We ran r²SCAN+rVV10 on Ga2BN3 [Amm2, no. 38] and found that its Ga–neighbour distance averaged over the 3 closest atoms is 1.845 Å.